Q: What does DFT (r2SCAN) give for a chlorine atom occupying a selenium lattice site (site 2 of 5) in ZnCd<sub>5</sub>Se<sub>5</sub>Te [P1] (1 in 10)?
A: The substitution energy is 0.80 eV.